Simulation summary

Compound; Space group; System; Theory; Result
Ti2Na2Sb2O; I4/mmm, no. 139; -; r2SCAN+rVV10; "mass density 4.71 g/cm^3; cohesive energy (E_coh) 4.20 eV/atom; Fermi-level density of states 0.05 per eV per atom"
Zr2Tc; I4/mmm; -; DFT-PBEsol; "ρph(300 K) along the most conductive axis 31.44 uOhm cm; ratio of the largest to the smallest principal resistivity 1.30; phonon contribution to the electrical resistivity at 77 K (Ziman formula) 5.56 uOhm cm; relative temperature coefficient of the electron-phonon resistivity, d(ln ρ)/dT, at 300 K 0.358 % per K; Drude scattering time τ at 300 K 6.5 fs; Drude plasma frequency ωp from PBEsol 4.72 eV"
TaCu2LiS4; P-42m, no. 111; temperature: 300; Boltzmann equation in PET-MAD, on a structure that the potential relaxed and DFT didn't; "MLIP-BTE ⟨κ_lat⟩ at 300 K 4.87 W/m-K; κL along the highest-κL direction (BTE, MLIP, 300 K) 6.38 W/m-K; lowest directional lattice thermal conductivity at 300 K from the Boltzmann transport equation with a machine-learning interatomic potential 1.84 W/m-K; anisotropy factor κ_lat(max)/κ_lat(min) at T = 300 K from the BTE with MLIP force constants 3.47; average isotopically pure lattice thermal conductivity at 300 K (BTE, machine-learning potential) 4.89 W/m-K; mean ratio of phonon linewidth to phonon frequency at 300 K from the Boltzmann equation with MLIP force constants 3.7 %"
TiCoKO4; Pma2, no. 28; -; hybrid DFT (HSE06); calculated direct gap Eg^dir 4.27 eV
ScH; P-3m1, no. 164; -; DFT (r2SCAN); atomic volume 13.2 Å^3/atom
Mg3NaSbO6; R-3c, no. 167; element: Sb; a learned potential, harmonic, on a structure that the potential relaxed and DFT didn't; "lowest Γ-point optical phonon frequency from a machine-learned potential (negative if imaginary) -90 cm-1; highest Γ-point phonon frequency without LO-TO splitting (machine-learning potential) 778 cm-1; lowest cell-doubling zone-boundary phonon frequency (MLIP, imaginary modes shown as negative) -36 cm-1; frequency of the most unstable phonon mode with a machine-learned interatomic potential (negative, or 0 if all modes are stable) -90 cm-1; MLIP maximum phonon frequency 794 cm-1"
InNa2Br3; P4/nmm, no. 129; -; hybrid DFT (HSE06); calculated direct gap Eg^dir 2.76 eV
TiLuO3Br; C2/m, no. 12; -; hybrid DFT (HSE06); calculated direct gap Eg^dir 4.23 eV